Computed values

YIn3Te4 (R-3m), neutral In vacancy (site 2 of 2), 32-atom cell, from the pure elements; HSE06 (remark: doubtful: it includes the strain energy of another functional's geometry); energy of formation -0.03 eV
In4Ga3P7 (Cm), neutral In vacancy defect (site 1 of 4), relative to the pure elements, supercell of 42 atoms; r2SCAN+D3(BJ) (remark: doubtful: it includes the strain energy of another functional's geometry); energy of formation 4.53 eV
PdS (P-3m1), neutral Pd vacancy defect, (0001) biaxial strain ε = +2%, 36-atom cell, Pd-rich limit; MACE-MPA-0 (machine-learned potential); energy of formation -0.13 eV
PtCu3Zn4 (Pmma), neutral Zn vacancy defect (site 1 of 2), relative to the pure elements, supercell of 32 atoms; r²SCAN; energy of formation 1.31 eV
VNb4O12 (P1), neutral O vacancy defect (site 12 of 12), relative to the pure elements, supercell of 34 atoms; HSE06 (remark: doubtful: it includes the strain energy of another functional's geometry); energy of formation 4.68 eV
AuCu2SiS4 (I-42m), neutral Si-on-S antisite, 32-atom cell, from the pure elements; r²SCAN; energy of formation 1.83 eV
Ag2IrF6 (P-31m), neutral Ag vacancy defect, relative to the pure elements, supercell of 27 atoms; SevenNet-0 (machine-learned potential); energy of formation 0.39 eV
In3Ga2AlSb6 (P2), neutral Al on the Ga site, relative to the pure elements, supercell of 24 atoms; WC (remark: doubtful: it includes the strain energy of another functional's geometry); energy of formation -0.09 eV